| Crystal | Space group | Case | Method | Remark | Result |
|---|---|---|---|---|---|
| Ru(0001) with 1 ML of H in fcc sites | - | N atom (in C11H24N3Zr, which has no bond to the surface; bonded to 2 C and Zr; one of 2 alike) of reacted ZrCp(NMe2)3 (turned into C11H24N3Zr (with H from the slab, with no bond to the surface)), θ = 0.99 nm⁻² | RPBE ΔSCF on r²SCAN+rVV10 geometries | not checked against measurements; other products may be lower; the hole is probably overscreened in this small cell; a charge-transfer final state, so the main line may lie higher | core-level N 1s binding-energy shift (relative to N bonded to 2 C and Zr in gaseous ZrCp(NMe2)3, a mean over 3 such atoms, after adding the adsorbate-free surface's work function) 1.32 eV |
| ZrSi2 | Cmcm | In on Zr's site, rich limits set by the pure elements or spontaneous vacancies, ignoring other compounds | RPBE on r²SCAN geometries | not checked against measurements | solution energy (Zr-rich, In from bulk In) 4.76 eV; solution energy (Si-rich, In from bulk In) 3.10 eV |
| amorphous In-Ga mixed oxide with a molar In-to-Ga ratio of 2:1 | - | O atom (bonded to 4 In; 3.99 Å from the defect) at an O vacancy (charge 0; the missing O was bonded to 2 In and 1 Ga; nearest metals Ga at 1.6 Å, In at 1.9 Å, In at 2.6 Å, Ga at 3.1 Å and In at 3.6 Å) | DFT-r2SCAN | not checked against measurements; a learned potential made the glass; with the core hole its sign may differ | initial-state O 1s binding-energy shift (relative to its element's mean in the defect-free film) -0.08 eV; initial-state O 1s binding-energy shift (relative to the same atom without the defect) -0.13 eV |
| TMS-capped α-cristobalite SiO₂(101) (2.4 OTMS/nm², 2.4 OH/nm²) | - | etch step (*O)Si(CH3)3 + HF(g) + HF(g) → (*O)SiF(CH3)2 + CH4(g) + HF(g) (HF replacing CH3, with a second HF as the proton's relay), cell area 1.63 nm² | HSE06-D3(BJ)//r²SCAN+rVV10 | r2SCAN+rVV10 missed its lab check on barriers; a higher saddle may lie on the way | activation barrier (from the adsorbed state) 2.03 eV; transition-state energy (relative to the separated reactants) 0.74 eV; reverse barrier (from the adsorbed products) 2.81 eV; overall barrier (largest rise from any state to a later one, desorption included) 2.03 eV |
| gas-phase reaction of ScBr₃ with Al(N(CH₃)₂)3 giving Sc(N(CH₃)₂)Br₂ and Al(N(CH₃)₂)2Br by ligand exchange | - | - | ωB97X-D3(BJ) | - | reaction entropy at 298 K and 1 bar 25.1 J/(mol K); zero-point contribution to the reaction enthalpy -0.1 kJ/mol |
| cubic yttria | Ia3̄ | N_O-Ge_Y associate, charge +1, spin 1/2, on the Y site with 6 O at a mean 2.28 Å, about C1 symmetry, nucleus: Ge with 3 O at 1.82 to 1.83 Å and 1 N at 1.86 Å, part of the defect, 1.86 Å from the atom with the most spin | PBEsol on HSE06 geometries | - | quadrupole coupling eQVzz/h of ⁷³Ge 34.2 MHz; net spin on the atom (in its Voronoi cell) -0.008 electrons |
| nickel monoaluminide (NiAl) | Pm3̄m | Heᵢ defect, p(He) = 1 bar, compound formation neglected | r²SCAN+rVV10 on rescaled r²SCAN geometries | not checked against measurements | log10 of the solubility in He atoms per host atom (100 °C) -73.8; log10 of the solubility in He atoms per host atom (400 °C) -43.3; log10 of the solubility in He atoms per host atom (800 °C) -29.2 |
| metal-insulator-metal structure with Mo(110) electrodes and an amorphous Al₂O₃ dielectric | - | Al atom (bonded to 2 O at 1.88 Å and 4 Mo at 2.66 to 3.09 Å; 2.2 Å into the amorphous Al2O3 from the electrode's outer plane) in a stack | PBEsol ΔSCF on r²SCAN geometries | atoms' shifts narrowly missed their lab check; one small model of the interface; the stack has a lower, rebuilt form; the shift's zero is unsure by a few tenths of an eV; the frozen core made Al's shifts 12% off in test molecules | core-level Al 2p binding-energy shift (relative to the mean line 3 to 5.5 Å from the metal in the amorphous Al2O3) -1.28 eV; initial-state part of the Al 2p shift (relative to the mean line 3 to 5.5 Å from the metal in the amorphous Al2O3) 0.01 eV; final-state (screening) part of the Al 2p shift (relative to the mean line 3 to 5.5 Å from the metal in the amorphous Al2O3) -1.29 eV |
| elementary step Al(CH₃)₂Cl* → Al(CH₃)₂* + Cl* on CoAl(110) (Al/Co termination, CO precoverage 6.6 nm⁻²) | - | A = 0.91 nm² | rev-vdW-DF2 | this method missed its lab check on clean surfaces' barriers | activation barrier from the adsorbed reactant 0.64 eV |
| pristine rhodium (111) substrate | - | C atom (in C5H4; bonded to H and 2 C, and to Rh of the surface; one of 4 alike) of the adsorbed product of the step C5H5* → C5H4* + H* (earlier: Cp is adsorbed alone), θ = 1.01 nm⁻² | r²SCAN+rVV10 | the product may have lower forms | bond length C-H 1.08 Å; bond length C-C 1.47 Å; bond length C-Rh (to the surface) 2.07 Å; height above the adsorbate-free surface's top heavy atom 2.0 Å |
| Al(CH₃)F₂/Ni₂Al₃(101̄1) (Al-terminated) | - | - | rev-vdW-DF2 | this method missed its lab check | adsorption energy (negative if bound) -2.33 eV; formation energy (against Al(s), CH4(g), HF(g) and H2(g)) -4.38 eV |
| reaction Hf(HN(CH3)2)(N(CH3)2)CpN* → Hf(N(CH3)2)CpN* + HN(CH3)2* on Hf/N-terminated HfN(100) | - | - | rev-vdW-DF2 | this method puts whole depositions too far uphill | reaction energy (each species adsorbed separately) -0.36 eV |
| 4H-silicon carbide | - | vanadium substitutional on Si neighboring a Mg substitutional on Si, 4H polytype, q = +1, S = 1, h and k sites of the Si sublattice, near-Cs symmetry | r²SCAN on HSE06 geometries | such values missed their lab check; not corrected for spin contamination | zero-field splitting D (spin-spin part only) 1399 MHz; size of the zero-field splitting E (spin-spin part only) 206 MHz |
| hydroxylated (0001) surface of hexagonal La₂O₃ with 10.0 OH groups per square nanometer | - | band of the O-H stretch of OH bonded to three La (the higher in wavenumber of 2 such; 3 modes per cell) at the reacting site before the step O-H* + MoO2Cl2 → O-MoO2Cl* + HCl, simulation cell of 1.2 nm² | DFT-PBEsol | such values missed their lab check in r2SCAN+rVV10; one of several forms of this termination | harmonic wavenumber (intensity-weighted mean) 3719 cm-1 |
| reaction Sc(Me-amd)Cp2* → Sc(cyclo[CCHCHCHCH])(Me-amd)(Cp)* + H* on Al/Sc-terminated Al3Sc(111) precovered with 3.4 C2H5 per nm² | - | 2.03 nm² cell, Me-amd: N,N'-dimethylacetamidinate | RPBE//rev-vdW-DF2 | the reactant is unbound in this method, so this means little | activation barrier from the adsorbed reactant 2.16 eV |
| wurtzite aluminum nitride | P6₃mc | Hf_Al-Ga_Al associate, q = -1 | DFT-r2SCAN | such values missed their lab check | initial-state N 1s binding-energy shift from the perfect crystal (one atom 2.0 Å from the defect's centre) -1.85 eV; initial-state N 1s binding-energy shift from the perfect crystal (one atom 2.2 Å from the defect's centre) -0.82 eV; initial-state N 1s binding-energy shift from the perfect crystal (mean over 2 atoms 2.6 Å from the defect's centre) -0.18 eV; initial-state N 1s binding-energy shift from the perfect crystal (mean over 2 atoms 3.0 Å from the defect's centre) -0.46 eV; initial-state N 1s binding-energy shift from the perfect crystal (one atom 3.4 Å from the defect's centre) -0.71 eV; initial-state N 1s binding-energy shift from the perfect crystal (mean over 2 atoms 4.2 Å from the defect's centre) -1.01 eV |
| amorphous In-Ga-Zn oxide (In:Ga:Zn = 2:3:1) | - | Ga atom (neighbours O at 1.85, 1.88, 1.89 and 1.91 Å; nearest metal Zn at 2.93 Å; 2.15 Å from the defect) at an O vacancy (charge +2; the missing O was bonded to 1 In and 2 Ga; nearest metals Ga at 1.9 Å, In at 2.0 Å, Ga at 2.2 Å, In at 2.9 Å and Ga at 3.6 Å) | LAK on r²SCAN geometries | such values missed their lab check; a learned potential made the glass; includes a lasting rearrangement of the glass | quadrupole coupling C_Q of ⁷¹Ga 29.8 MHz; field-gradient asymmetry η 0.39 |
| the product complex of the gas-phase abstraction Ir(Me-amd)(CO)2 + O → Ir(CH3NC(CH2)NCH3)(CO)2 + OH | - | triplet; Me-amd: N,N'-dimethylacetamidinate | r²SCAN-D4//ωB97X-D3(BJ) | not checked against measurements | enthalpy at 298 K relative to the separated reactants -181.6 kJ/mol |
| interstitial H near the interface of amorphous Al2O3 on monolayer MoS2 | - | 0.1 Å into the monolayer MoS2 from interface 2, bonded to 1 O at charge +1, bonded to 1 Al at charge -1, Fermi level at the VBM of monolayer MoS2, against H2 molecules | HSE06+D3(BJ) | one site in one model; includes a wider rearrangement of the stack; its depth differs with its charge; not checked against measurements | formation energy (charge +1) -3.83 eV |
| Hf₀.₅Zr₀.₅O₂:Y,P (6.25 and 6.25 cat%, respectively) in the monoclinic P21/c phase | - | fully relaxed, single Hf₁₄Zr₁₄Y₂P₂O₆₄ SQS | r²SCAN+rVV10 | not checked against measurements | energy relative to the polar Pca21 phase -36.6 meV per formula unit |
| Si–O bond cleavage in Si(OH)₃-OH by H2O in the aqueous phase | - | 1 further explicit water, in pure water, associative path | LC-ωPBE-D3(BJ)/SMD//B3LYP-D4 | this method missed its lab check | Gibbs energy of the reactant complex relative to the separated reactants (25 °C) 14.7 kJ/mol; Gibbs energy of the first transition state relative to the separated reactants (Si-O forms, 25 °C) 70.1 kJ/mol; Gibbs energy of the intermediate relative to the separated reactants (adduct, 25 °C) 63.8 kJ/mol; Gibbs energy of the second transition state relative to the separated reactants (Si-O breaks and 2 H transfers, 25 °C) 105.1 kJ/mol; Gibbs energy of the product complex relative to the separated reactants (25 °C) 15.0 kJ/mol |
| a-Ga₂O₃ | - | Ga atom (bonded to 5 O; 3.38 Å from the defect) at an O vacancy holding one H (charge -1; as H on metal; the missing O was bonded to 3 Ga; nearest metals Ga at 1.4 Å, Ga at 1.5 Å, Ga at 2.6 Å, Ga at 2.8 Å and Ga at 3.4 Å) | LAK on r²SCAN geometries | such values missed their lab check; a learned potential made the glass; the structure isn't a minimum in HSE06; metals trap two of the electrons | quadrupole coupling C_Q of ⁷¹Ga -10.9 MHz |
| complex of one oxygen vacancy and 2 fluorine atoms near the a-HfO₂/a-InGaZnO₄ interface | - | 2.0 angstroms inside the InGaZnO₄ (amorphous) from interface 2 | HISS | one site in one model; shallow levels aren't counted; the defect moves or rebonds away from this site | stable charge with the Fermi level at the VBM of amorphous InGaZnO4 2 e; stable charge with the Fermi level at the CBM of amorphous InGaZnO4 0.00 e |
| wurtzite GaN | P63mc | B on Ga's site next to Li on Ga's site, charge -2, C1 symmetry, local vibrational mode: the 4th highest of 8 found about its light atoms, mostly of atoms other than the defect's B, in a phonon gap | DFT-r2SCAN | further local modes may be missing | share of the mode's kinetic energy (on an N 1.69 Å from the defect's B) 0.24; share of the mode's kinetic energy (on an N 1.70 Å from the defect's B) 0.15; share of the mode's kinetic energy (on a nearby Li) 0.11; share of the mode's kinetic energy (on a nearby N) 0.10; share of the mode's kinetic energy (on an N 1.55 Å from the defect's B) 0.08; share of the mode's kinetic energy (on the defect's B) 0.08 |
| silicon vacancy close to the Si(001)/Si₂N₂O interface | - | 5.0 Å into the Si from interface 2, at a site bonded to 4 Si | DFT-HSE06 | one site in one model | net spin moment (charge state 0) 0.00 μB; shortest distance across the vacancy, Si-Si (charge state 0) 2.67 Å |
| the aqueous oxidation of the Si-Ge bond of SiH(OH)2-GeH3 (a cluster model of SiGe) by H2O2 with HCl | - | 3 further explicit waters, etchant at 1 mol/L, its parts already together, multistep oxidation | LC-ωPBE-D3(BJ)/SMD//B3LYP-D4 | this method missed its lab check; the change with temperature is unreliable; ωB97M-V's barriers for Ge and SiGe are far above those from measured etch rates | log10 of the Eyring rate per bond in s⁻¹ (80 °C, 1 mol/L of preassociated etchant) -3.9 |
| hafnium silicate (HfSiO₄) | I4₁/amd | Hᵢ-La_Hf associate, energetically preferred configuration in each charge state | DFT-HSE06 | not checked against measurements | lowest principal value of the elastic dipole (positive if it expands the crystal) (charge 0) 24.1 eV; middle principal value of the elastic dipole (positive if it expands the crystal) (charge 0) 26.9 eV; highest principal value of the elastic dipole (positive if it expands the crystal) (charge 0) 31.8 eV |
| m-zirconium dioxide | - | Rh_Zr defect, charge -2, spin 1/2, about C1 symmetry, nucleus: Zr with 7 O at 1.98 to 2.27 Å, 3.26 Å from the atom with the most spin | r²SCAN on HSE06 geometries | not checked against measurements; this charge is never the stable one | quadrupole coupling eQVzz/h of ⁹¹Zr -35.0 MHz |
| amorphous In-Zn mixed oxide with a molar In-to-Zn ratio of 1:5 | - | Zn atom (bonded to 4 O; 3.75 Å from the defect) at an O vacancy (charge +2; the missing O was bonded to 4 Zn; nearest metals Zn at 1.9 Å, Zn at 1.9 Å, Zn at 2.1 Å, Zn at 2.3 Å and Zn at 3.4 Å) | LAK on r²SCAN geometries | such values missed their lab check; a learned potential made the glass; includes a lasting rearrangement of the glass | quadrupole coupling C_Q of ⁶⁷Zn 11.3 MHz |
| silicon carbodiimide nitride (Si₂CN₄) | Aea2 | Er_Si defect | DD-RSH-CAM | - | distance from the Er atom to its nearest neighbour, N (charge +3) 2.28 Å; displacement of the Er atom from the lattice site (charge +3) 2.05 Å; distance from the Er atom to its nearest neighbour, N (charge +2) 2.28 Å; displacement of the Er atom from the lattice site (charge +2) 1.97 Å; distance from the Er atom to its nearest neighbour, N (charge 0) 2.14 Å; displacement of the Er atom from the lattice site (charge 0) 0.53 Å |
| amorphous In-Zn mixed oxide with a molar In-to-Zn ratio of 5:1 | - | In atom (bonded to 5 O at 2.05 to 2.50 Å), quenched sample no. 7, free of defects | r²SCAN with semicore states | such values missed their lab check, which had only other elements; a learned potential made the glass | quadrupole coupling C_Q of ¹¹⁵In 206 MHz |
| single Ge adatom on the Os(0001) surface | - | - | r²SCAN+rVV10 | - | distance to the nearest Os atom (at its lowest site) 2.51 Å; height above the clean surface's outermost atom (at its lowest site) 1.90 Å; Bader charge (at its lowest site) 0.25 e; magnitude of its Hirshfeld spin moment (at its lowest site) 0.00 μB; energy in the hcp hollow less that in the fcc hollow -0.273 eV |